[HSE06] CuScSe2 [C2/m]: computed smallest direct gap = 1.60 eV
[HSE06] spinel Y2CdSe4: computed smallest direct gap = 1.49 eV